Computed values

Hydrogen interstitial migration in NbB2 [#191] was studied in PBEsol on rescaled r2SCAN geometries (remark: not checked against measurements; the real crystal is probably full of vacancies, unlike this ideal one), where its classical (001) in-plane migration barrier (no ZPE) equals 0.41 eV and its Em in the (001) plane (incl. r2SCAN ZPE) equals 0.39 eV.
O migration by the interstitial mechanism in V2N [P-31m] was studied in PBEsol on rescaled r2SCAN geometries (remark: not checked against measurements), where its classical (001) in-plane migration barrier (no ZPE) equals 1.75 eV and its Em in the (001) plane (incl. r2SCAN ZPE) equals 1.73 eV.
Within r2SCAN+rVV10 on rescaled r2SCAN geometries, boron interstitial migration in NbSi2 [#180] (remark: not checked against measurements; by separate channels that join only at a higher energy) is found to have a classical (001) in-plane migration barrier (no ZPE) of 2.25 eV and an Em in the (001) plane (incl. r2SCAN ZPE) of 2.22 eV.
Within r2SCAN meta-GGA, carbon interstitial migration in TiAlN2 [#141] (in its equilibrium configuration C kicks out a host N atom and occupies its site) (remark: not checked against measurements; by separate channels that join only at a higher energy) is found to have a classical (001) in-plane migration barrier (no ZPE) of 1.98 eV and a migration energy Em within the (001) plane including zero-point energy of 1.92 eV.
Chlorine interstitial migration in Ti2AlC [#194] was studied in PBEsol on rescaled r2SCAN geometries (remark: not checked against measurements; a lower path may have been missed), where its classical (001) in-plane migration barrier (no ZPE) equals 1.02 eV and its Em in the (001) plane (incl. r2SCAN ZPE) equals 1.00 eV.
Within r2SCAN meta-GGA, carbon interstitial migration in VSi2 [#180] (remark: not checked against measurements; reaching this path from the most stable site may cost more; by separate channels that join only at a higher energy) is found to have a classical (001) in-plane migration barrier (no ZPE) of 1.16 eV and a migration energy Em within the (001) plane including zero-point energy of 1.15 eV.